We ran rev-vdW-DF2 on the reaction Ta(N(CH3)2)2(NH)* → Ta(HN(CH3)2)(N(CH3)2)N* on N-terminated ε-TaN(10-11) (remark: this method missed its lab check) and found that its activation barrier relative to the adsorbed reactant is 1.54 eV.
We ran r2SCAN+rVV10//rev-vdW-DF2 on the reaction CH2CHO* → CH2CH* + O* on Mo(110) (remark: the same calculation in rev-vdW-DF2 missed its lab check) and found that its activation barrier relative to the adsorbed reactant is 0.55 eV.
We ran PBE0-D3(BJ) on the gas-phase reaction Co(MeCp)(cod) + NH3 → Co(NH2)(cod) + MeCpH (cod: 1,5-cyclooctadiene) (remark: not checked against measurements; a ground state's spin is unsure) and found that its reaction enthalpy change, ΔH_rxn (298 K) is 156.2 kJ mol⁻¹ and its reaction entropy at 298 K and 1 bar is 83 J/(mol K).
When gaseous CF3CH2CHF2 (name: 1,1,1,3,3-pentafluoropropane) is calculated with binary-encounter-Bethe (BEB) theory on Hartree-Fock orbitals with an ωB97M-V threshold (remark: its ionization threshold is unsure), the maximum of the total ionization cross section σ_ion(E) for electron collisions is 9.76 Å².
We ran LAK on r2SCAN geometries on an O atom (bonded to 2 In and 1 Ga; to 3 In and 1 Ga without the defect; 3.04 Å from the defect) at an O vacancy (charge 0; the missing O was bonded to 2 In, 1 Ga and 1 Zn; nearest metals Ga at 2.0 Å, Zn at 2.5 Å, In at 2.6 Å, In at 2.9 Å and Zn at 3.3 Å) in low-density amorphous InGaZnO4 (4.75 g/cm³) (remark: such values missed their lab check; a learned potential made the glass) and found that its ¹⁷O QCC (C_Q) is 4.89 MHz.
When the gas-phase dissociative ionization e⁻ + Co(OAc) → Co⁺ + OAc + 2 e⁻ is calculated with CCSD(T)//ωB97X-D3(BJ) (remark: not checked against measurements; spin-contaminated), the thermochemical reaction threshold ΔE(0 K) is 11.42 eV.
When the band of the Si-H stretch of SiH2 bonded to two Ge (the higher in wavenumber of 2 such; one mode per cell) at the reacting site before the step Cl* + H* → HCl(g) (with both atoms from the first of two neighbouring top atoms that aren't dimerised (SiH-Cl and SiH-H); each site atom also has an outer H) on otherwise H-covered Ge(001)-2×1, with its top layer of Si (2.6 nm² cell) is calculated with rev-vdW-DF2, the ⟨d⟩ of the stretching bonds is 1.495 Å.
We ran RPBE ΔSCF on r2SCAN+rVV10 geometries on a surface O atom (bonded to H, and to Si of the adsorbate; 2.0 Å above the adsorbate-free surface's top heavy atom) beside reacted SiH2I2 (split into HISi (on Ir and O), OH (with O from the slab, with no bond to the surface) and I (on Ir)) on 0.25 ML O(fcc)/Ir(111)-(2×2) (coverage 0.98 per nm²) (remark: its lab check passed, but had no case like this; other products may be lower) and found that its binding energy of the O 1s photoemission line (zero at the Fermi level, calibrated using one measured line) is 531.49 eV.
When the reaction cyclo[C(CH2CH3)CH2CH2CH2CH]* → cyclo[C(CH2CH3)CH2CH2CHCH]* + H* on Si-terminated NiSi2(111) is calculated with rev-vdW-DF2 (remark: this method missed its lab check), the activation barrier relative to the adsorbed reactant is 0.98 eV and the transition-state energy referenced to the vapor-phase reactant is -0.15 eV.
We ran PBE0-D3(BJ) on the gas-phase reaction Ga(iPr-amd)3 → Ga(iPr-amd)2 + iPr-amd (iPr-amd: N,N'-diisopropylacetamidinato) (remark: not checked against measurements) and found that its bond strength as the dissociation enthalpy at T = 298 K is 343.8 kJ mol⁻¹ and its reaction entropy at 298 K and 1 bar is 251 J/(mol K).
We ran r2SCAN-D4//ωB97X-D3(BJ) on the gas-phase ion-pair formation e⁻ + InMe2(OtBu) → InMe2⁺ + OtBu⁻ + e⁻ (remark: not checked against measurements) and found that its thermochemical reaction threshold ΔE(0 K) is 7.45 eV.
When a substitutional Cu atom (Cu_Si) in diamond cubic silicon (charge 0, spin 1/2, about Cs symmetry, nucleus: Si with 4 Si at 2.36 to 2.37 Å, 4.46 Å from the atom with the most spin, mean of 2 alike) is calculated with HSE06 (remark: not the lowest state that a search found; not HSE06's ground state; may be spin-contaminated; sensitive to the k-mesh; rough, as it's sensitive to the k-mesh; the isotropic part lacks core polarization), the ²⁹Si HFC Axx (principal value of smallest magnitude) is -8.02 MHz, the ²⁹Si principal hyperfine coupling constant (intermediate in magnitude) is -8.76 MHz and the ²⁹Si principal hyperfine coupling constant of largest magnitude is -19.8 MHz.
We ran transition-state theory on r2SCAN+rVV10 on HfCl4 adsorbed on a full inhibitor layer of bis(dimethylamino)dimethylsilane (bound by SiMe2(NMe2)2 + H* → SiC4H12N* + C2H7N; 0.7 per nm²) on methylated amorphous SiO2 (a model of SiOCH), with 2.8 Si-CH3 and 1.4 OH per nm² (1.45 nm² cell) (remark: not checked against measurements; one patch of a glass that a learned potential made; the slab may have a lower form; with estimated vibrations) and found that its Arrhenius activation energy of molecular desorption at 250 °C is 0.36 eV, its base-10 logarithm of the Arrhenius A factor for non-dissociative desorption in s⁻¹ at 250 °C is 16.5, its log10 of the molecular desorption rate constant in s⁻¹ at 150 °C is 12.1 and its log10 of the molecular desorption rate constant in s⁻¹ at 250 °C is 13.0.
We ran r2SCAN on a Ga atom (bonded to 4 O; 2.74 Å from the defect) at an O vacancy holding one H (charge +1; as H on metal; the missing O was bonded to 1 In and 2 Ga; nearest metals In at 1.9 Å, Ga at 2.4 Å, Ga at 2.7 Å, Zn at 3.2 Å and Zn at 3.3 Å) in amorphous In-Ga-Zn oxide (In:Ga:Zn = 2:1:1) (remark: such values missed their lab check; a learned potential made the glass; the sign means little, as η is near 1) and found that its C_Q (e²qQ/h) of ⁷¹Ga is 18.8 MHz and its ηQ is 0.93.
We ran r2SCAN-D4/SMD//B3LYP-D4 on the aqueous cleavage of the Si-P bond of SiH2(OH)-PH2 (a cluster model of phosphorus-doped silicon) by F⁻ (3 further explicit waters, etchant at 1 mol/L, associative path) (remark: this method missed its lab check) and found that its G(product complex) − G(separated reactants) at 25 °C is -42.1 kJ mol⁻¹.
We ran ωB97M-V//ωB97X-D3(BJ) on gaseous CoF(CO)⁻ (anion of: carbonylfluorocobalt) (remark: spin-contaminated) and found that its spin degeneracy of the electronic ground state is 2.
When the dipolar dissociation (DD) channel e⁻ + SiH2Cl → H⁻ + [SiHCl]⁺ + e⁻ (gas phase) is calculated with r2SCAN-D4//ωB97X-D3(BJ) (remark: not checked against measurements), the thermochemical reaction threshold ΔE(0 K) is 10.96 eV.
We ran r2SCAN on Y-doped zinc-blende Al0.75Sc0.25N (12.5% of cations replaced) (stress-free, one quasi-random Al30Sc12Y6N48 cell) (remark: not checked against measurements) and found that its a-axis length is 4.602 Å.
When gaseous TaHCl2 (name: dichlorohydridotantalum) is calculated with ωB97X-D3(BJ), the ω_1 (harmonic, 6 modes in ascending order) is 80 1/cm, the ω_2 (harmonic, 6 modes in ascending order) is 167 1/cm, the ω_3 (harmonic, 6 modes in ascending order) is 394 1/cm, the ω_4 (harmonic, 6 modes in ascending order) is 395 1/cm, the ω_5 (harmonic, 6 modes in ascending order) is 522 1/cm and the ω_6 (harmonic, 6 modes in ascending order) is 1904 1/cm.
We ran rev-vdW-DF2//r2SCAN+rVV10 on the reaction O-H* + Ru(tmm)(CO)3 → O-Ru(CO)3(tmm·H)* (Ru(tmm)(CO)3 = tricarbonyl(trimethylenemethane)ruthenium) at a full inhibitor layer of butanal (bound by butanal + H* → C4H9O*; 3.0 per nm²) on hydroxylated monoclinic ZrO2(-111), with 4.5 bridging OH per nm² (1.33 nm² cell) (remark: not checked against measurements) and found that its final-state energy with products adsorbed, relative to reactants at infinite separation is 1.14 eV.
We ran PBE0-D3(BJ)//ωB97X-D3(BJ) on the reaction PHBr(g) + e⁻ → PBr⁺(g) + H(g) + 2e⁻ (remark: not checked against measurements) and found that its thermochemical reaction threshold ΔE(0 K) is 12.02 eV.
When the bond scission of adsorbed CHCHCHC that gives CCHCHC* and H* on ruthenium (10-11) is calculated with rev-vdW-DF2 (remark: this method missed its lab check), the activation barrier relative to the adsorbed reactant is 0.45 eV.
When the gas-phase reaction Ta(iBu)F4 → TaF4 + iBu is calculated with PBE0-D3(BJ), the bond strength as the dissociation enthalpy at T = 298 K is 271.7 kJ mol⁻¹ and the reaction entropy at 298 K and 1 bar is 187 J/(mol K).
We ran r2SCAN on r2SCAN+rVV10 geometries on one H2 molecule in vitreous HfSiO4 (at one cell's lowest site, centred 3.12 Å from the nearest atom of the undisturbed glass, closest contact H to O 2.76 Å) (remark: not checked against measurements; a learned potential made the glass) and found that its solution energy (relative to the free gas, negative if bound) is -0.07 eV.
When C* on Si-terminated NbSi2(10-12) (1.0 C atoms/nm², most stable site) is calculated with rev-vdW-DF2 (remark: this method missed its lab check on pure metals), the reaction energy ΔE for CH4(g) + * → C* + 2 H2(g) (negative if exothermic) is 1.76 eV.
We ran transition-state theory with Eckart tunneling on ωB97M-V//ωB97X-D3(BJ) on the gas-phase reaction Hf(CH3O)3Cp + cyclo[NHSiH2NHSiH2] → Hf(cyclo[NSiH2NHSiH2])(CH3O)2Cp + CH3OH (second reactant: a molecular model of a silazane ring of two Si; surface modeled: silicon nitride) (remark: not checked against measurements; a structure keeps a stray imaginary mode) and found that its high-pressure-limit log₁₀(reaction efficiency per collision) at 100 °C is -12.3, its high-pressure-limit log₁₀(reaction efficiency per collision) at 200 °C is -11.1, its high-pressure-limit log₁₀(reaction efficiency per collision) at 300 °C is -10.4 and its high-pressure-limit log₁₀(reaction efficiency per collision) at 400 °C is -9.8.
We ran r2SCAN on a freestanding 0.61-nm-thick (111)-oriented thin film of titanium nitride (Fm-3m) (5 atomic layers, both faces Ti-terminated) (remark: not checked against measurements; magnetic here, unlike the bulk, perhaps spuriously) and found that its excess energy with respect to bulk at 0 K with metallic titanium as the reference for surplus atoms is 0.371 eV atom⁻¹ and its nominal-area surface energy γ (0 K, excess atoms at the chemical potential of bulk Ti metal) is 1.91 J/m2.
We ran LAK on r2SCAN geometries on an In atom (bonded to 6 O; 3.59 Å from the defect) at an O vacancy holding two H (charge 0; as two H on metals; the missing O was bonded to 1 In, 1 Ga and 1 Zn; nearest metals Zn at 1.9 Å, Ga at 1.9 Å, In at 2.3 Å, Zn at 3.4 Å and Zn at 3.5 Å) in amorphous In-Ga-Zn oxide (In:Ga:Zn = 5:1:6) (remark: such values missed their lab check, which had only other elements; a learned potential made the glass) and found that its ¹¹⁵In quadrupolar coupling constant C_Q is -297 MHz.
When N_O in amorphous In-Ga-Zn-O (In:Ga:Zn = 1:1:4) (at an O site originally bonded to Zn at 1.90 Å, Zn at 1.91 Å, In at 2.07 Å) is calculated with DD-PBE0 (remark: a learned potential made the glass; not checked against measurements, and a related check on crystals missed; a single hole may be bound too weakly; one site in one model; may include the glass's own relaxation), the transition level ε(0/1−) measured down from the CBM is 1.10 eV and the transition level ε(0/1−) measured from the VBM is 2.22 eV.
When CuI* + Si* -> Cu* + SiI* on copper(111) is calculated with rev-vdW-DF2 (remark: this method missed its lab check; only an estimate, as no saddle converged; the top lies below the separated reactants or products), the activation barrier with respect to the separately adsorbed reactants is 0.17 eV.
When the etch step *AlF3 + *O + HF(g) + HF(g) → *AlF3-F + *O-H + HF(g) (HF splitting its H-F bond over AlF3 and O, with a second HF as the proton's relay) on fluorinated α-Al2O3(0001), with 15.3 bridging F per nm² (1.37 nm² cell) is calculated with HSE06-D3(BJ)//r2SCAN+rVV10 (remark: not checked against measurements; a surface atom is also pulled from its site), the ΔE (separated reactants → separated products) is 0.43 eV, the energy of reaction from the isolated reactants to the adsorbed products, without desorption is 0.19 eV and the product desorption energy is 0.24 eV.
We ran HSE06 on O-site vacancy in 2:1 Ga:Zn amorphous oxide (cation atomic ratio) (168-atom sample no. 6, Fermi level at the conduction band minimum, against ½O2) (remark: a learned potential made the glass; not checked against measurements) and found that its lowest defect formation energy over all sites, charge state +2 is 3.90 eV.